{"compound": "BeCu₃Mg₃", "space_group": "P3m1", "method": "GGA-PBEsol", "density [g/cm³]": 4.47, "energy above competing phases [meV/atom]": 40, "states at Fermi level [per eV per atom]": 0.30}
{"compound": "F₃H₃HgO", "space_group": "R-3", "method": "r2SCAN+rVV10", "density [g/cm³]": 5.67, "energy above competing phases [meV/atom]": 36, "cohesive energy [eV/atom]": 3.10}
{"compound": "Bi₃₂Cu₂₃EuLa₂₃Zn", "space_group": "P1", "method": "r2SCAN+rVV10", "density [g/cm³]": 9.51, "cohesive energy [eV/atom]": 4.25}
{"compound": "Ac₂O₂Po", "space_group": "I4/mmm", "method": "r²SCAN", "density [g/cm³]": 9.05, "energy above competing phases [meV/atom]": -251, "cohesive energy [eV/atom]": 6.17}
{"compound": "GeS₃Si", "space_group": "P2₁/c", "method": "r2SCAN+rVV10", "density [g/cm³]": 2.82, "energy above competing phases [meV/atom]": 26, "cohesive energy [eV/atom]": 4.17}
{"compound": "kesterite-type Cu₂GeS₄Zn", "measured": "Cu2GeS4Zn (orthorhombic wurtz-stannite, Pmn21): density 4.35 g/cm³ (calculated from X-ray cell)", "method": "r²SCAN", "density [g/cm³]": 4.41, "energy above competing phases [meV/atom]": -6, "cohesive energy [eV/atom]": 3.69}
{"compound": "1T-MnSe₂", "method": "r²SCAN", "density [g/cm³]": 5.32, "energy above competing phases [meV/atom]": -30, "cohesive energy [eV/atom]": 3.44, "states at Fermi level [per eV per atom]": 0.25}
{"compound": "C₂Cr₂Mn", "space_group": "Cmcm", "method": "r²SCAN", "density [g/cm³]": 6.69, "energy above competing phases [meV/atom]": 68, "cohesive energy [eV/atom]": 5.04, "states at Fermi level [per eV per atom]": 0.56}
{"compound": "FeGaAlSe4", "space_group": "P3m1", "method": "r²SCAN", "density [g/cm³]": 4.64, "energy above competing phases [meV/atom]": 41, "cohesive energy [eV/atom]": 3.72}
{"compound": "Ca₆Cu₂₂Mg", "space_group": "Fm-3m", "method": "r²SCAN", "density [g/cm³]": 6.02, "energy above competing phases [meV/atom]": 26, "cohesive energy [eV/atom]": 3.53, "states at Fermi level [per eV per atom]": 0.33}
{"compound": "Ag", "space_group": "P-3m1", "measured": "Ag (Fm-3m): cohesive energy 284.9 kJ/mol (heat of sublimation); Ag (phase not stated): density 10.5 g/cm³ (293 K, cubic)", "method": "r2SCAN+rVV10", "density [g/cm³]": 10.22, "energy above competing phases [meV/atom]": 56, "cohesive energy [eV/atom]": 3.11, "states at Fermi level [per eV per atom]": 0.24}
{"compound": "Ba₂HgO₃", "space_group": "Immm", "method": "r²SCAN", "density [g/cm³]": 7.51, "energy above competing phases [meV/atom]": 110, "cohesive energy [eV/atom]": 4.17}
{"compound": "AlSe₄Ti₂", "space_group": "Pm", "method": "r2SCAN+rVV10", "density [g/cm³]": 4.84, "energy above competing phases [meV/atom]": 41, "cohesive energy [eV/atom]": 4.68, "states at Fermi level [per eV per atom]": 0.33}
{"compound": "HfO₄Sn", "space_group": "Pmma", "method": "r²SCAN", "density [g/cm³]": 8.10, "energy above competing phases [meV/atom]": 22, "cohesive energy [eV/atom]": 6.31}
{"compound": "Be₂NdPt₃", "space_group": "P6/mmm", "method": "r²SCAN", "density [g/cm³]": 13.49, "energy above competing phases [meV/atom]": -48, "states at Fermi level [per eV per atom]": 0.27}
{"compound": "Mn2In2O7", "space_group": "Fd-3m", "method": "r²SCAN", "density [g/cm³]": 6.53, "energy above competing phases [meV/atom]": -15, "cohesive energy [eV/atom]": 4.78}
{"compound": "Nb₄O₅", "space_group": "Cmmm", "method": "r²SCAN", "density [g/cm³]": 6.76, "energy above competing phases [meV/atom]": 32, "cohesive energy [eV/atom]": 6.83, "states at Fermi level [per eV per atom]": 0.24}
{"compound": "ordered HfSn₀.₅Ge₀.₅O₄", "space_group": "I-42m", "method": "r²SCAN", "density [g/cm³]": 8.67, "energy above competing phases [meV/atom]": 83, "cohesive energy [eV/atom]": 6.30}
{"compound": "Ag₅La", "space_group": "P6/mmm", "method": "r²SCAN", "density [g/cm³]": 8.84, "energy above competing phases [meV/atom]": 36, "cohesive energy [eV/atom]": 3.21, "states at Fermi level [per eV per atom]": 0.52}
{"compound": "Bi₃₀CrGdS₈Se₄₀", "space_group": "P1", "method": "r2SCAN+rVV10", "density [g/cm³]": 7.00, "energy above competing phases [meV/atom]": 110, "cohesive energy [eV/atom]": 3.13}
{"compound": "LaPtN", "space_group": "P42/mmc", "method": "r²SCAN", "density [g/cm³]": 10.47, "energy above competing phases [meV/atom]": 209, "cohesive energy [eV/atom]": 5.84, "states at Fermi level [per eV per atom]": 0.34}
{"compound": "CO₃Zn", "space_group": "P4₁22", "measured": "CO3Zn (R-3c): density 4.42 g/cm³", "method": "r²SCAN", "density [g/cm³]": 2.91, "cohesive energy [eV/atom]": 5.06}
{"compound": "AlHg₂Pt₅Si₇", "space_group": "R3m", "method": "r²SCAN", "density [g/cm³]": 10.33, "energy above competing phases [meV/atom]": 62, "cohesive energy [eV/atom]": 4.85, "states at Fermi level [per eV per atom]": 0.26}
{"compound": "MgBe2(PO4)2", "space_group": "P21/c", "method": "r²SCAN", "density [g/cm³]": 2.91, "cohesive energy [eV/atom]": 5.75}